Relaxed structures from a DFT study of N at the coincidence interface of Cu(111) with Al-terminated α-Al2O3(0001)

They can include metastable forms and reference structures, such as a clean host or a free molecule. Learned potentials proposed many of the starting structures, and made any amorphous part.

A slab (Al32Cu94NO48), relaxed in r2SCAN with the first 29 atoms held:
175
Lattice="8.8491 2.1896 0 -6.3208 6.5688 0 0 0 36.88" pbc="T T F"
O 0.33 1.472 13.375
O -2.054 2.278 13.415
O 4.767 2.576 13.393
O 2.378 3.343 13.393
O -0.175 3.919 13.4
O -2.837 4.761 13.4
O 4.237 5.027 13.393
O -5.208 5.547 13.375
O 1.584 5.838 13.415
O -0.777 6.645 13.4
O -3.318 7.209 13.415
O 1.09 8.306 13.375
Al 1.89 1.812 13.943
Al 6.336 2.918 13.943
Al -1.263 5.108 13.944
Al 3.155 6.215 13.943
Cu -2.489 2.88 16.008
Cu 0.013 2.957 16.011
Cu -3.764 5.079 16.011
Cu 1.28 5.161 16.008
Cu -2.579 7.284 16.008
Cu -0.038 7.289 16.011
Cu 1.235 0.764 16.216
Cu 2.517 2.939 16.158
Cu 5.047 2.898 16.158
Cu 7.571 2.875 16.216
Cu 3.818 5.109 16.158
Cu 2.575 7.307 16.216
Cu -1.263 5.108 16.338
Al -3.159 3.284 6.499
Al 1.265 4.379 6.5
Al -6.319 6.568 6.5
Al -1.895 7.663 6.5
O -1.109 1.205 6.765
O 3.316 2.3 6.766
O 0.777 2.815 6.766
O -1.561 3.643 6.767
O 5.201 3.91 6.766
O -4.268 4.489 6.766
O 2.864 4.737 6.766
O 0.155 5.583 6.767
O -2.383 6.099 6.767
O -4.721 6.927 6.765
O 2.041 7.194 6.765
O -0.297 8.021 6.766
Al 1.898 1.824 7.717
Al 6.322 2.919 7.717
Al -1.263 5.108 7.72
Al 3.162 6.203 7.717
Al -0.631 2.554 7.954
Al 3.794 3.649 7.954
Al -3.791 5.838 7.954
Al 0.633 6.933 7.954
O 2.886 0.793 8.974
O 0.511 1.485 8.971
O 7.309 1.888 8.971
O 4.935 2.58 8.975
O 2.298 3.195 8.974
O -0.276 4.077 8.976
O 6.721 4.29 8.974
O -2.649 4.77 8.976
O 4.149 5.171 8.975
O 1.775 5.863 8.974
O -0.863 6.478 8.976
O 3.561 7.573 8.971
Al -3.159 3.284 9.878
Al 1.265 4.378 9.879
Al -6.319 6.568 9.873
Al -1.894 7.663 9.879
Al 1.899 1.825 10.303
Al 6.32 2.919 10.303
Al -1.263 5.109 10.305
Al 3.162 6.201 10.303
O -0.982 1.035 11.194
O 3.445 2.126 11.203
O 0.86 3.013 11.196
O -1.775 3.619 11.204
O 5.287 4.108 11.203
O -4.139 4.317 11.196
O 2.65 4.712 11.203
O 0.284 5.409 11.204
O -2.297 6.297 11.204
O -4.931 6.902 11.194
O 2.124 7.388 11.193
O -0.51 7.995 11.196
Al -0.633 2.554 12.204
Al 3.794 3.649 12.213
Al -3.79 5.84 12.204
Al 0.635 6.931 12.204
Al -6.319 6.568 12.437
Al 4.432 1.099 12.451
Al 1.267 4.37 12.451
Al 5.683 5.476 12.451
Cu -1.249 2.21 18.143
Cu -3.775 6.538 18.141
Cu 1.236 6.561 18.141
Cu 1.248 2.201 18.187
Cu 3.777 2.178 18.159
Cu 6.314 2.161 18.183
Cu -2.556 4.337 18.186
Cu 0.049 4.368 18.183
Cu 2.533 4.391 18.159
Cu 5.072 4.364 18.158
Cu -1.281 6.607 18.188
Cu 3.817 6.572 18.185
Cu 2.528 8.754 18.236
Cu 2.521 1.438 20.215
Cu 5.046 1.459 20.245
Cu -1.258 3.641 20.221
Cu 1.277 3.638 20.242
Cu 3.792 3.638 20.219
Cu 6.329 3.636 20.215
Cu -5.051 5.827 20.247
Cu -2.531 5.82 20.226
Cu -0.008 5.829 20.223
Cu 2.522 5.838 20.211
Cu 5.05 5.815 20.242
Cu 1.253 8.011 20.244
Cu -0.005 1.456 20.253
Cu 1.259 0.716 22.313
Cu -2.523 2.905 22.283
Cu 0.001 2.912 22.302
Cu 2.528 2.897 22.291
Cu 5.05 2.906 22.294
Cu 7.58 2.901 22.308
Cu -3.795 5.093 22.3
Cu -1.269 5.094 22.296
Cu 1.26 5.105 22.279
Cu 3.781 5.097 22.284
Cu -2.541 7.279 22.294
Cu -0.014 7.28 22.301
Cu 2.523 7.29 22.3
Cu 2.514 4.361 24.331
Cu 5.048 4.365 24.326
Cu -1.262 2.172 24.358
Cu 1.258 2.168 24.379
Cu 3.778 2.159 24.363
Cu 6.306 2.165 24.364
Cu -2.529 4.363 24.359
Cu 0.007 4.372 24.35
Cu -3.81 6.545 24.377
Cu -1.287 6.55 24.371
Cu 1.246 6.56 24.353
Cu 3.784 6.556 24.359
Cu 2.52 8.735 24.398
Cu -0.022 1.455 26.447
Cu 5.055 1.451 26.44
Cu 1.262 3.632 26.417
Cu 3.777 3.613 26.376
Cu 6.313 3.628 26.386
Cu -1.249 3.65 26.397
Cu -2.532 5.803 26.445
Cu -0.029 5.84 26.411
Cu 2.494 5.821 26.37
Cu 5.053 5.792 26.389
Cu 2.518 1.451 26.466
Cu -5.089 5.778 26.484
Cu 1.255 8.008 26.456
N -3.774 6.395 27.882
Cu 3.713 5.086 28.331
Cu -2.448 2.896 28.401
Cu 1.173 5.138 28.434
Cu 7.578 2.91 28.496
Cu -0.034 2.95 28.512
Cu 2.439 2.957 28.52
Cu 5.124 2.961 28.468
Cu -1.264 5.112 28.508
Cu -0.001 7.319 28.524
Cu 1.117 0.812 28.601
Cu 2.463 7.236 28.568
Cu -2.424 7.436 28.681
Cu -3.797 4.817 28.892
Cu 2.53 4.651 30.335
Cu 4.97 4.83 30.278
Cu 3.866 2.633 30.427

A slab (Al32Cu94NO48), relaxed in r2SCAN with the first 29 atoms held:
175
Lattice="8.8491 2.1896 0 -6.3208 6.5688 0 0 0 36.88" pbc="T T F"
O 0.33 1.472 13.375
O -2.054 2.278 13.415
O 4.767 2.576 13.393
O 2.378 3.343 13.393
O -0.175 3.919 13.4
O -2.837 4.761 13.4
O 4.237 5.027 13.393
O -5.208 5.547 13.375
O 1.584 5.838 13.415
O -0.777 6.645 13.4
O -3.318 7.209 13.415
O 1.09 8.306 13.375
Al 1.89 1.812 13.943
Al 6.336 2.918 13.943
Al -1.263 5.108 13.944
Al 3.155 6.215 13.943
Cu -2.489 2.88 16.008
Cu 0.013 2.957 16.011
Cu -3.764 5.079 16.011
Cu 1.28 5.161 16.008
Cu -2.579 7.284 16.008
Cu -0.038 7.289 16.011
Cu 1.235 0.764 16.216
Cu 2.517 2.939 16.158
Cu 5.047 2.898 16.158
Cu 7.571 2.875 16.216
Cu 3.818 5.109 16.158
Cu 2.575 7.307 16.216
Cu -1.263 5.108 16.338
Al -3.159 3.283 6.5
Al 1.266 4.379 6.5
Al -6.319 6.568 6.5
Al -1.895 7.663 6.5
O -1.109 1.205 6.765
O 3.316 2.299 6.766
O 0.777 2.815 6.766
O -1.56 3.643 6.767
O 5.201 3.909 6.766
O -4.269 4.489 6.766
O 2.864 4.737 6.766
O 0.155 5.583 6.767
O -2.383 6.099 6.767
O -4.721 6.927 6.765
O 2.041 7.194 6.765
O -0.297 8.021 6.766
Al 1.898 1.824 7.717
Al 6.322 2.919 7.717
Al -1.263 5.108 7.72
Al 3.162 6.203 7.717
Al -0.631 2.554 7.954
Al 3.794 3.649 7.954
Al -3.791 5.838 7.954
Al 0.633 6.933 7.954
O 2.886 0.793 8.974
O 0.511 1.485 8.971
O 7.309 1.888 8.971
O 4.935 2.58 8.974
O 2.298 3.195 8.974
O -0.276 4.077 8.975
O 6.721 4.29 8.974
O -2.649 4.77 8.976
O 4.149 5.171 8.974
O 1.775 5.863 8.974
O -0.863 6.478 8.976
O 3.561 7.573 8.971
Al -3.159 3.284 9.879
Al 1.265 4.378 9.879
Al -6.319 6.568 9.873
Al -1.894 7.663 9.879
Al 1.899 1.825 10.303
Al 6.32 2.919 10.303
Al -1.263 5.108 10.305
Al 3.162 6.201 10.303
O -0.982 1.035 11.193
O 3.445 2.126 11.203
O 0.86 3.013 11.196
O -1.775 3.619 11.204
O 5.287 4.108 11.203
O -4.139 4.317 11.196
O 2.65 4.712 11.203
O 0.284 5.409 11.204
O -2.297 6.297 11.204
O -4.931 6.902 11.193
O 2.124 7.388 11.194
O -0.51 7.995 11.196
Al -0.633 2.554 12.204
Al 3.794 3.648 12.213
Al -3.79 5.84 12.204
Al 0.634 6.931 12.204
Al -6.319 6.568 12.437
Al 4.433 1.099 12.451
Al 1.266 4.37 12.451
Al 5.683 5.476 12.451
Cu -1.251 2.211 18.141
Cu -3.773 6.539 18.144
Cu 1.237 6.561 18.141
Cu 1.249 2.2 18.187
Cu 3.778 2.176 18.158
Cu 6.314 2.159 18.187
Cu -2.556 4.338 18.184
Cu 0.05 4.365 18.184
Cu 2.534 4.389 18.16
Cu 5.071 4.362 18.16
Cu -1.279 6.606 18.188
Cu 3.816 6.57 18.182
Cu 2.528 8.753 18.233
Cu 2.524 1.438 20.219
Cu -0.005 1.455 20.245
Cu 5.045 1.453 20.246
Cu -1.26 3.642 20.224
Cu 1.278 3.636 20.245
Cu 3.792 3.634 20.22
Cu 6.33 3.636 20.215
Cu -5.052 5.824 20.24
Cu -2.526 5.82 20.228
Cu -0.005 5.825 20.226
Cu 2.524 5.834 20.212
Cu 5.05 5.815 20.237
Cu 1.254 8.007 20.242
Cu 1.263 0.714 22.302
Cu -2.53 2.904 22.282
Cu 0.001 2.909 22.297
Cu 2.533 2.898 22.297
Cu 5.054 2.904 22.293
Cu 7.578 2.897 22.3
Cu -3.794 5.093 22.29
Cu -1.261 5.097 22.306
Cu 1.268 5.097 22.29
Cu 3.784 5.091 22.286
Cu -2.535 7.276 22.304
Cu -0.013 7.277 22.3
Cu 2.522 7.284 22.293
Cu -1.269 2.168 24.336
Cu -2.533 4.362 24.346
Cu 5.043 4.354 24.344
Cu 3.781 6.555 24.338
Cu 1.258 2.174 24.367
Cu 3.785 2.162 24.369
Cu 6.304 2.16 24.371
Cu 2.534 4.347 24.364
Cu 0.016 4.37 24.362
Cu -3.799 6.536 24.379
Cu 1.253 6.55 24.354
Cu -1.275 6.55 24.398
Cu 2.522 8.736 24.361
Cu -0.01 1.446 26.414
Cu 2.475 1.408 26.411
Cu -1.239 3.643 26.366
Cu 1.267 3.639 26.448
Cu 6.334 3.643 26.388
Cu -5.073 5.798 26.442
Cu 2.514 5.806 26.381
Cu 5.036 5.818 26.373
Cu 1.253 8.005 26.412
Cu 5.043 1.439 26.465
Cu 3.808 3.603 26.452
Cu -2.551 5.781 26.457
Cu -0.011 5.837 26.451
N 4.197 2.305 28.078
Cu -2.479 3 28.325
Cu 7.631 2.883 28.436
Cu 3.752 5.094 28.393
Cu 1.219 0.69 28.5
Cu 0.002 2.909 28.513
Cu 2.44 2.909 28.547
Cu -1.262 5.102 28.508
Cu 1.219 5.101 28.524
Cu -2.632 7.126 28.544
Cu -0.006 7.302 28.535
Cu 2.47 7.293 28.461
Cu -3.862 5.051 28.575
Cu 5.344 3.197 29.233
Cu -1.562 2.13 30.306
Cu 5.11 5.433 30.348
Cu 2.718 5.871 30.338

A slab (Al32Cu95NO48), relaxed in r2SCAN with the first 29 atoms held:
176
Lattice="8.8491 2.1896 0 -6.3208 6.5688 0 0 0 36.88" pbc="T T F"
O 0.33 1.472 13.375
O -2.054 2.278 13.415
O 4.767 2.576 13.393
O 2.378 3.343 13.393
O -0.175 3.919 13.4
O -2.837 4.761 13.4
O 4.237 5.027 13.393
O -5.208 5.547 13.375
O 1.584 5.838 13.415
O -0.777 6.645 13.4
O -3.318 7.209 13.415
O 1.09 8.306 13.375
Al 1.89 1.812 13.943
Al 6.336 2.918 13.943
Al -1.263 5.108 13.944
Al 3.155 6.215 13.943
Cu -2.489 2.88 16.008
Cu 0.013 2.957 16.011
Cu -3.764 5.079 16.011
Cu 1.28 5.161 16.008
Cu -2.579 7.284 16.008
Cu -0.038 7.289 16.011
Cu 1.235 0.764 16.216
Cu 2.517 2.939 16.158
Cu 5.047 2.898 16.158
Cu 7.571 2.875 16.216
Cu 3.818 5.109 16.158
Cu 2.575 7.307 16.216
Cu -1.263 5.108 16.338
Al -3.159 3.283 6.5
Al 1.266 4.379 6.5
Al -6.319 6.568 6.5
Al -1.895 7.663 6.5
O -1.109 1.205 6.766
O 3.316 2.299 6.766
O 0.777 2.815 6.766
O -1.56 3.643 6.768
O 5.201 3.909 6.766
O -4.268 4.489 6.767
O 2.864 4.737 6.766
O 0.155 5.583 6.768
O -2.383 6.099 6.768
O -4.72 6.927 6.766
O 2.041 7.194 6.766
O -0.297 8.021 6.766
Al 1.898 1.824 7.718
Al 6.322 2.919 7.718
Al -1.263 5.108 7.72
Al 3.162 6.203 7.718
Al -0.631 2.554 7.954
Al 3.794 3.649 7.954
Al -3.791 5.838 7.954
Al 0.633 6.933 7.954
O 2.886 0.793 8.974
O 0.511 1.485 8.972
O 7.309 1.888 8.972
O 4.935 2.58 8.975
O 2.298 3.195 8.975
O -0.276 4.077 8.976
O 6.721 4.29 8.974
O -2.649 4.77 8.976
O 4.149 5.171 8.975
O 1.775 5.863 8.974
O -0.863 6.478 8.976
O 3.561 7.573 8.972
Al -3.159 3.284 9.879
Al 1.265 4.378 9.879
Al -6.319 6.568 9.873
Al -1.894 7.663 9.879
Al 1.899 1.825 10.303
Al 6.321 2.919 10.303
Al -1.263 5.108 10.306
Al 3.162 6.201 10.303
O -0.982 1.035 11.194
O 3.445 2.126 11.204
O 0.86 3.013 11.196
O -1.775 3.619 11.204
O 5.287 4.108 11.203
O -4.139 4.317 11.196
O 2.65 4.712 11.204
O 0.284 5.409 11.204
O -2.297 6.297 11.204
O -4.931 6.902 11.194
O 2.124 7.388 11.194
O -0.51 7.995 11.196
Al -0.633 2.554 12.204
Al 3.794 3.649 12.213
Al -3.79 5.84 12.204
Al 0.634 6.931 12.204
Al -6.319 6.568 12.437
Al 4.433 1.099 12.451
Al 1.266 4.37 12.451
Al 5.683 5.476 12.451
Cu -1.252 2.213 18.143
Cu -3.777 6.542 18.144
Cu 1.234 6.564 18.141
Cu 1.247 2.203 18.188
Cu 3.774 2.181 18.16
Cu 6.313 2.163 18.184
Cu -2.559 4.34 18.183
Cu 0.047 4.369 18.183
Cu 2.53 4.395 18.159
Cu 5.069 4.366 18.162
Cu -1.283 6.612 18.184
Cu 3.815 6.574 18.183
Cu 2.527 8.757 18.234
Cu 2.517 1.442 20.222
Cu -0.007 1.459 20.248
Cu 5.038 1.463 20.243
Cu -1.264 3.647 20.219
Cu 1.271 3.643 20.243
Cu 3.785 3.642 20.221
Cu 6.324 3.64 20.216
Cu -5.053 5.83 20.246
Cu -2.531 5.826 20.223
Cu -0.012 5.833 20.22
Cu 2.52 5.841 20.214
Cu 5.045 5.825 20.241
Cu 1.25 8.016 20.241
Cu 1.253 0.719 22.317
Cu -2.533 2.913 22.279
Cu -0.008 2.915 22.297
Cu 2.519 2.906 22.298
Cu 5.042 2.914 22.293
Cu 7.573 2.909 22.301
Cu -3.797 5.108 22.301
Cu -1.272 5.101 22.295
Cu 1.253 5.109 22.284
Cu 3.778 5.104 22.287
Cu -2.547 7.284 22.3
Cu -0.022 7.29 22.292
Cu 2.514 7.295 22.296
Cu -1.274 2.182 24.349
Cu 2.511 4.37 24.34
Cu 5.041 4.371 24.339
Cu 3.778 6.574 24.342
Cu 1.251 2.176 24.377
Cu 3.769 2.175 24.366
Cu 6.297 2.179 24.356
Cu -2.535 4.374 24.35
Cu -0.005 4.369 24.354
Cu -3.808 6.567 24.409
Cu -1.291 6.553 24.367
Cu 1.231 6.574 24.352
Cu 2.506 8.743 24.382
Cu -0.02 1.432 26.43
Cu 5.034 1.428 26.406
Cu -1.276 3.631 26.41
Cu 1.272 3.628 26.433
Cu 3.768 3.634 26.407
Cu 6.314 3.643 26.394
Cu -0.04 5.813 26.418
Cu 2.484 5.847 26.357
Cu 5.05 5.839 26.369
Cu 2.514 1.482 26.511
Cu -5.082 5.83 26.452
Cu -2.547 5.807 26.459
Cu 1.226 8.031 26.453
Cu 3.766 5.193 28.312
Cu 5.102 2.83 28.389
Cu -0.016 2.88 28.41
Cu 1.185 5.115 28.412
Cu 1.252 0.734 28.524
Cu -2.635 2.899 28.457
Cu -3.829 5.12 28.504
Cu -2.518 7.242 28.479
Cu -0.013 7.255 28.499
Cu 2.486 7.332 28.504
Cu 7.559 2.92 28.571
Cu -1.298 5.034 28.557
Cu 2.642 2.907 28.739
Cu 4.665 4.153 30.301
Cu 2.517 5.632 30.319
Cu -1.35 2.533 30.354
Cu 0.96 3.553 30.447
N 2.82 3.808 30.522

A slab (Al32Cu95O48), relaxed in r2SCAN with the first 29 atoms held:
175
Lattice="8.8491 2.1896 0 -6.3208 6.5688 0 0 0 36.88" pbc="T T F"
O 0.33 1.472 13.375
O -2.054 2.278 13.415
O 4.767 2.576 13.393
O 2.378 3.343 13.393
O -0.175 3.919 13.4
O -2.837 4.761 13.4
O 4.237 5.027 13.393
O -5.208 5.547 13.375
O 1.584 5.838 13.415
O -0.777 6.645 13.4
O -3.318 7.209 13.415
O 1.09 8.306 13.375
Al 1.89 1.812 13.943
Al 6.336 2.918 13.943
Al -1.263 5.108 13.944
Al 3.155 6.215 13.943
Cu -2.489 2.88 16.008
Cu 0.013 2.957 16.011
Cu -3.764 5.079 16.011
Cu 1.28 5.161 16.008
Cu -2.579 7.284 16.008
Cu -0.038 7.289 16.011
Cu 1.235 0.764 16.216
Cu 2.517 2.939 16.158
Cu 5.047 2.898 16.158
Cu 7.571 2.875 16.216
Cu 3.818 5.109 16.158
Cu 2.575 7.307 16.216
Cu -1.263 5.108 16.338
Al -3.159 3.283 6.5
Al 1.266 4.379 6.5
Al -6.319 6.568 6.5
Al -1.895 7.663 6.5
O -1.109 1.205 6.766
O 3.316 2.299 6.766
O 0.777 2.815 6.766
O -1.56 3.643 6.767
O 5.201 3.909 6.766
O -4.268 4.488 6.766
O 2.864 4.737 6.766
O 0.155 5.583 6.767
O -2.383 6.099 6.767
O -4.721 6.927 6.766
O 2.041 7.194 6.766
O -0.297 8.021 6.766
Al 1.898 1.824 7.717
Al 6.322 2.919 7.717
Al -1.263 5.108 7.72
Al 3.162 6.203 7.717
Al -0.631 2.554 7.954
Al 3.794 3.649 7.954
Al -3.791 5.838 7.954
Al 0.633 6.933 7.954
O 2.886 0.793 8.974
O 0.511 1.485 8.972
O 7.309 1.888 8.972
O 4.935 2.58 8.975
O 2.298 3.195 8.975
O -0.276 4.077 8.976
O 6.721 4.29 8.974
O -2.649 4.77 8.976
O 4.149 5.171 8.975
O 1.775 5.863 8.974
O -0.863 6.478 8.976
O 3.561 7.573 8.972
Al -3.159 3.284 9.879
Al 1.265 4.378 9.879
Al -6.319 6.568 9.873
Al -1.894 7.663 9.879
Al 1.899 1.825 10.303
Al 6.32 2.919 10.303
Al -1.263 5.108 10.305
Al 3.162 6.201 10.303
O -0.982 1.035 11.194
O 3.445 2.126 11.203
O 0.86 3.013 11.196
O -1.775 3.618 11.204
O 5.287 4.108 11.203
O -4.139 4.317 11.196
O 2.65 4.712 11.203
O 0.284 5.409 11.204
O -2.297 6.297 11.204
O -4.931 6.902 11.194
O 2.124 7.388 11.194
O -0.51 7.995 11.196
Al -0.633 2.554 12.204
Al 3.794 3.649 12.213
Al -3.79 5.84 12.204
Al 0.634 6.931 12.204
Al -6.319 6.568 12.437
Al 4.433 1.099 12.451
Al 1.266 4.37 12.451
Al 5.683 5.476 12.451
Cu -1.25 2.21 18.144
Cu -3.775 6.538 18.142
Cu 1.235 6.56 18.141
Cu 1.249 2.2 18.186
Cu 3.777 2.177 18.16
Cu 6.314 2.16 18.185
Cu -2.558 4.336 18.184
Cu 0.048 4.365 18.184
Cu 2.532 4.39 18.16
Cu 5.071 4.361 18.16
Cu -1.281 6.607 18.186
Cu 3.816 6.569 18.183
Cu 2.528 8.752 18.233
Cu 2.521 1.435 20.219
Cu -0.003 1.452 20.245
Cu 5.046 1.455 20.247
Cu -1.26 3.64 20.222
Cu 1.276 3.634 20.241
Cu 3.792 3.634 20.221
Cu 6.328 3.633 20.216
Cu -5.051 5.822 20.243
Cu -2.528 5.819 20.226
Cu -0.008 5.827 20.223
Cu 2.523 5.834 20.213
Cu 5.05 5.814 20.24
Cu 1.254 8.008 20.243
Cu 1.257 0.708 22.307
Cu -2.53 2.901 22.282
Cu -0.004 2.904 22.295
Cu 2.528 2.895 22.294
Cu 5.051 2.905 22.298
Cu 7.578 2.899 22.301
Cu -3.794 5.091 22.297
Cu -1.268 5.093 22.299
Cu 1.26 5.096 22.283
Cu 3.783 5.09 22.287
Cu -2.539 7.275 22.299
Cu -0.013 7.278 22.301
Cu 2.521 7.281 22.299
Cu 2.52 4.356 24.345
Cu 5.049 4.36 24.345
Cu -1.273 2.168 24.351
Cu 1.255 2.165 24.36
Cu 3.783 2.163 24.367
Cu 6.307 2.164 24.367
Cu -2.533 4.359 24.353
Cu -0.001 4.361 24.351
Cu -3.803 6.546 24.383
Cu -1.278 6.548 24.377
Cu 1.251 6.55 24.359
Cu 3.785 6.55 24.35
Cu 2.513 8.733 24.377
Cu -0.018 1.428 26.421
Cu 2.513 1.436 26.442
Cu 5.041 1.435 26.443
Cu -1.263 3.623 26.401
Cu 1.265 3.619 26.412
Cu 3.785 3.621 26.41
Cu 6.307 3.619 26.412
Cu -5.074 5.803 26.431
Cu -2.534 5.799 26.44
Cu -0.013 5.805 26.421
Cu 2.515 5.812 26.396
Cu 5.05 5.813 26.395
Cu 1.242 7.998 26.442
Cu -2.545 2.921 28.417
Cu 0.017 2.851 28.442
Cu 1.259 5.114 28.449
Cu 3.785 5.118 28.422
Cu 1.247 0.679 28.482
Cu 2.529 2.861 28.504
Cu 5.042 2.86 28.503
Cu 7.565 2.866 28.509
Cu -3.807 5.09 28.479
Cu -1.275 5.081 28.515
Cu -2.544 7.251 28.476
Cu -0.023 7.257 28.49
Cu 2.512 7.275 28.483
Cu 5.041 4.414 30.342
Cu -1.352 2.302 30.355
Cu 0.139 4.23 30.366
Cu 2.582 4.41 30.351

A slab (Al32Cu95NO48), relaxed in r2SCAN with the first 29 atoms held:
176
Lattice="8.8491 2.1896 0 -6.3208 6.5688 0 0 0 36.88" pbc="T T F"
O 0.33 1.472 13.375
O -2.054 2.278 13.415
O 4.767 2.576 13.393
O 2.378 3.343 13.393
O -0.175 3.919 13.4
O -2.837 4.761 13.4
O 4.237 5.027 13.393
O -5.208 5.547 13.375
O 1.584 5.838 13.415
O -0.777 6.645 13.4
O -3.318 7.209 13.415
O 1.09 8.306 13.375
Al 1.89 1.812 13.943
Al 6.336 2.918 13.943
Al -1.263 5.108 13.944
Al 3.155 6.215 13.943
Cu -2.489 2.88 16.008
Cu 0.013 2.957 16.011
Cu -3.764 5.079 16.011
Cu 1.28 5.161 16.008
Cu -2.579 7.284 16.008
Cu -0.038 7.289 16.011
Cu 1.235 0.764 16.216
Cu 2.517 2.939 16.158
Cu 5.047 2.898 16.158
Cu 7.571 2.875 16.216
Cu 3.818 5.109 16.158
Cu 2.575 7.307 16.216
Cu -1.263 5.108 16.338
Al -3.159 3.284 6.499
Al 1.266 4.379 6.499
Al -6.319 6.568 6.499
Al -1.895 7.663 6.499
O -1.109 1.205 6.765
O 3.316 2.3 6.765
O 0.777 2.815 6.765
O -1.56 3.643 6.766
O 5.201 3.909 6.765
O -4.268 4.489 6.765
O 2.864 4.737 6.765
O 0.155 5.583 6.766
O -2.383 6.099 6.766
O -4.721 6.927 6.765
O 2.041 7.194 6.765
O -0.297 8.021 6.765
Al 1.898 1.824 7.717
Al 6.322 2.919 7.717
Al -1.263 5.108 7.719
Al 3.162 6.203 7.717
Al -0.631 2.554 7.953
Al 3.794 3.649 7.953
Al -3.791 5.838 7.953
Al 0.633 6.933 7.953
O 2.886 0.793 8.973
O 0.511 1.485 8.971
O 7.309 1.888 8.971
O 4.935 2.58 8.974
O 2.298 3.195 8.974
O -0.276 4.077 8.975
O 6.721 4.29 8.973
O -2.649 4.77 8.975
O 4.149 5.171 8.973
O 1.775 5.863 8.973
O -0.863 6.478 8.975
O 3.561 7.573 8.971
Al -3.159 3.284 9.878
Al 1.265 4.378 9.878
Al -6.319 6.568 9.872
Al -1.894 7.663 9.878
Al 1.899 1.825 10.302
Al 6.32 2.919 10.302
Al -1.263 5.108 10.305
Al 3.162 6.201 10.302
O -0.982 1.035 11.193
O 3.445 2.126 11.203
O 0.86 3.013 11.195
O -1.775 3.618 11.204
O 5.287 4.108 11.203
O -4.139 4.317 11.195
O 2.65 4.712 11.203
O 0.284 5.41 11.204
O -2.297 6.297 11.204
O -4.931 6.902 11.193
O 2.124 7.388 11.193
O -0.51 7.995 11.195
Al -0.633 2.554 12.204
Al 3.794 3.649 12.213
Al -3.79 5.84 12.204
Al 0.634 6.931 12.204
Al -6.319 6.568 12.437
Al 4.432 1.099 12.451
Al 1.266 4.37 12.451
Al 5.682 5.476 12.451
Cu -1.251 2.214 18.145
Cu -3.777 6.541 18.143
Cu 1.235 6.565 18.142
Cu 1.246 2.205 18.186
Cu 3.775 2.181 18.161
Cu 6.314 2.164 18.182
Cu -2.56 4.338 18.18
Cu 0.047 4.369 18.184
Cu 2.531 4.394 18.16
Cu 5.069 4.363 18.159
Cu -6.321 6.568 18.235
Cu -1.282 6.61 18.183
Cu 3.815 6.573 18.185
Cu 2.517 1.445 20.215
Cu 5.045 1.462 20.241
Cu -1.262 3.649 20.22
Cu 1.272 3.643 20.245
Cu 3.786 3.641 20.224
Cu 6.326 3.638 20.214
Cu -5.054 5.832 20.245
Cu -2.529 5.824 20.218
Cu -0.008 5.836 20.223
Cu 2.521 5.843 20.216
Cu 5.047 5.817 20.235
Cu 1.251 8.018 20.243
Cu -0.007 1.46 20.251
Cu 1.252 0.724 22.313
Cu -2.53 2.906 22.279
Cu -0.009 2.92 22.299
Cu 2.519 2.906 22.298
Cu 5.049 2.912 22.291
Cu 7.573 2.911 22.312
Cu -3.796 5.097 22.28
Cu -1.267 5.105 22.293
Cu 1.259 5.114 22.288
Cu 3.779 5.101 22.291
Cu -2.541 7.285 22.282
Cu -0.013 7.291 22.304
Cu 2.515 7.301 22.3
Cu 3.777 2.167 24.347
Cu -2.534 4.366 24.325
Cu 5.044 4.362 24.338
Cu 3.771 6.571 24.337
Cu -1.273 2.172 24.371
Cu 1.238 2.188 24.377
Cu 6.302 2.175 24.378
Cu 8.831 2.194 24.397
Cu 0.004 4.383 24.353
Cu 2.509 4.367 24.353
Cu -3.807 6.544 24.351
Cu -1.28 6.559 24.367
Cu 1.253 6.577 24.376
Cu 5.032 5.844 26.346
Cu 2.499 1.419 26.383
Cu 5.037 1.443 26.436
Cu 3.774 3.616 26.387
Cu 6.29 3.623 26.43
Cu -1.246 3.651 26.362
Cu -5.085 5.83 26.433
Cu -2.544 5.801 26.411
Cu 0.011 5.837 26.422
Cu 2.514 5.824 26.405
Cu -0.021 1.466 26.522
Cu 1.224 3.638 26.459
Cu 1.257 8.046 26.48
Cu -2.511 3.051 28.294
Cu 2.444 2.854 28.387
Cu -1.214 5.133 28.434
Cu 3.823 5.082 28.369
Cu -2.525 7.23 28.443
Cu 1.246 0.66 28.543
Cu -3.809 5.129 28.497
Cu 1.298 5.072 28.537
Cu 0.001 7.259 28.472
Cu 2.505 7.276 28.512
Cu 4.952 2.838 28.551
Cu 7.51 2.859 28.641
Cu -0.015 2.898 28.776
N -1.54 2.211 29.695
Cu 2.66 1.544 30.329
Cu 3.21 3.919 30.372
Cu 5.554 4.458 30.37
Cu 3.842 6.288 30.364
